DFT results

[r²SCAN on HSE06 geometries] α-quartz SiO₂, N–Hf complex (N_O–Hf_Si), charge +1, spin 1, about C1 symmetry, nucleus: O with 1 Si at 1.62 Å and 1 Hf at 1.91 Å, 2.73 Å from the atom with the most spin (remark: in a test radical the isotropic part was over 25% off the all-electron value): isotropic ¹⁷O HFCC = -7.67 MHz, A_dip(¹⁷O) (A∥ = A_iso + 2A_dip) = -3.98 MHz
[r²SCAN on HSE06 geometries] corundum (Al₂O₃), Si–Ge complex (Si_Al–Ge_Al), charge +1, spin 1/2, about C1 symmetry, nucleus: O with 3 Al at 1.84 to 1.94 Å and 1 Ge at 2.14 Å, 2.14 Å from the atom with the most spin (remark: this charge is never the stable one; in a test radical the isotropic part was over 25% off the all-electron value): isotropic ¹⁷O HFCC = -73.6 MHz, A_dip(¹⁷O) (A∥ = A_iso + 2A_dip) = -12.9 MHz
[HSE06] ZrHfO₄ (No. 7), Sc–N complex (Sc_Hf–N_O), polar orthorhombic phase, Hf and Zr in alternate (001) planes, charge +3, spin 1/2, on the O site with 2 Hf and 1 Zr at a mean 2.11 Å, about C1 symmetry, nucleus: O with 1 N at 1.35 Å, 1 Sc at 2.25 Å and 2 Zr at 2.31 to 2.45 Å, 1.35 Å from the atom with the most spin: isotropic ¹⁷O HFCC = -18.1 MHz, A_dip(¹⁷O) (A∥ = A_iso + 2A_dip) = -26.8 MHz, ¹⁷O nuclear quadrupole coupling e²Qq/h = -12.6 MHz, asymmetry of the EFG tensor = 0.50, Voronoi spin population of the atom = 0.143 electrons, N_s↑ − N_s↓ in the atom's PAW sphere = 0.003 electrons
[r²SCAN on HSE06 geometries] monoclinic HfO₂, Ti–Ba complex (Ti_Hf–Ba_Hf), charge -3, spin 1/2, about C1 symmetry, nucleus: O with 3 Hf at 2.00 to 2.18 Å, 2.96 Å from the atom with the most spin (remark: in a test radical the isotropic part was over 25% off the all-electron value): isotropic ¹⁷O HFCC = -5.99 MHz, A_dip(¹⁷O) (A∥ = A_iso + 2A_dip) = -1.34 MHz
[r²SCAN on HSE06 geometries] monoclinic ZrO₂, Ti–Sc complex (Ti_Zr–Sc_Zr), charge 0, spin 1/2, about C1 symmetry, nucleus: O with 2 Zr at 2.18 to 2.26 Å and 1 Sc at 2.19 Å, with the most spin (remark: a lower, rearranged state exists; in a test radical the isotropic part was over 25% off the all-electron value): isotropic ¹⁷O HFCC = -82.9 MHz, A_dip(¹⁷O) (A∥ = A_iso + 2A_dip) = -106 MHz
[PBEsol on HSE06 geometries] MgO (Fm-3m), Ga on Mg's site next to a vacancy of Mg, charge +2, spin 3/2, about C2v symmetry, nucleus: O with 5 Mg at 2.09 to 2.20 Å, 2.97 Å from the atom with the most spin, mean of 2 alike: isotropic ¹⁷O HFCC = -7.45 MHz, A_dip(¹⁷O) (A∥ = A_iso + 2A_dip) = -16.0 MHz, ¹⁷O nuclear quadrupole coupling e²Qq/h = -5.28 MHz, Voronoi spin population of the atom = 0.418 electrons
[HSE06] hexagonal GeO₂, Hf–Al complex (Hf_Ge–Al_Ge), charge 0, spin 1/2, about C1 symmetry, nucleus: O with 1 Al at 1.81 Å and 1 Hf at 2.03 Å, with the most spin (remark: HSE06, which gave the structure, may spread the hole too far): isotropic ¹⁷O HFCC = -42.4 MHz, A_dip(¹⁷O) (A∥ = A_iso + 2A_dip) = -105 MHz, ¹⁷O nuclear quadrupole coupling e²Qq/h = -12.3 MHz, asymmetry of the EFG tensor = 0.23, Voronoi spin population of the atom = 0.703 electrons, N_s↑ − N_s↓ in the atom's PAW sphere = 0.010 electrons
[PBEsol on HSE06 geometries] β-Ga₂O₃, Pd incorporated on the Ga sublattice (Pd_Ga), charge 0, spin 1/2, on the Ga site with 6 O at a mean 2.00 Å, about C1 symmetry, nucleus: O with 3 Ga at 1.88 to 2.13 Å and 1 Pd at 2.00 Å, 2.0 Å from the atom with the most spin: isotropic ¹⁷O HFCC = -10.2 MHz, A_dip(¹⁷O) (A∥ = A_iso + 2A_dip) = -2.92 MHz, Voronoi spin population of the atom = 0.013 electrons
[PBEsol on HSE06 geometries] tetragonal HfSiO₄ (No. 141), Sc incorporated on the Hf sublattice (Sc_Hf), charge 0, spin 1/2, about C1 symmetry, nucleus: O with 1 Si at 1.61 Å and 2 Hf at 2.12 to 2.26 Å, 2.63 Å from the atom with the most spin (remark: a lower, rearranged state exists): isotropic ¹⁷O HFCC = -1.58 MHz, A_dip(¹⁷O) (A∥ = A_iso + 2A_dip) = -9.49 MHz, ¹⁷O nuclear quadrupole coupling e²Qq/h = -1.86 MHz, Voronoi spin population of the atom = 0.059 electrons
[DD-PBE0 on HSE06 geometries] zircon-type ZrSiO₄, N incorporated on the O sublattice (N_O), charge +3, spin 1, about C1 symmetry, nucleus: O with 1 Si at 1.62 Å and 2 Zr at 2.16 to 2.27 Å, 2.53 Å from the atom with the most spin (remark: this charge is never the stable one; a lower, rearranged state exists): isotropic ¹⁷O HFCC = -8.42 MHz, A_dip(¹⁷O) (A∥ = A_iso + 2A_dip) = -4.63 MHz, ¹⁷O nuclear quadrupole coupling e²Qq/h = -2.63 MHz, Voronoi spin population of the atom = 0.050 electrons
[HSE06] B4 ZnO, Li–Ag complex (Liᵢ–Ag_Zn), charge +1, spin 1/2, about Cs symmetry, nucleus: O with 4 Zn at 1.94 to 1.98 Å, 4.55 Å from the atom with the most spin: isotropic ¹⁷O HFCC = -1.84 MHz, A_dip(¹⁷O) (A∥ = A_iso + 2A_dip) = -1.89 MHz, ¹⁷O nuclear quadrupole coupling e²Qq/h = 0.21 MHz, asymmetry of the EFG tensor = 0.33, Voronoi spin population of the atom = 0.010 electrons, p-projected spin magnetization within the atom's PAW sphere = 0.009 electrons
[r²SCAN on HSE06 geometries] A-La₂O₃, vacancy–Hf complex (V_La–Hf_La), charge +1, spin 1/2, about C1 symmetry, nucleus: O with 1 O at 1.33 Å and 2 La at 2.63 to 2.79 Å, part of the defect and with the most spin (remark: a lower, rearranged state exists; in a test radical the isotropic part was over 25% off the all-electron value): isotropic ¹⁷O HFCC = -68.2 MHz, A_dip(¹⁷O) (A∥ = A_iso + 2A_dip) = -91.8 MHz
[PBEsol on HSE06 geometries] rutile TiO₂, vacancy–Mg complex (V_O–Mg_Ti), charge -1, spin 1/2, about C1 symmetry, nucleus: O with 3 Ti at 1.88 to 2.05 Å, 2.05 Å from the atom with the most spin, mean of 2 alike: isotropic ¹⁷O HFCC = 3.42 MHz, A_dip(¹⁷O) (A∥ = A_iso + 2A_dip) = -1.53 MHz, ¹⁷O nuclear quadrupole coupling e²Qq/h = 1.12 MHz, Voronoi spin population of the atom = 0.010 electrons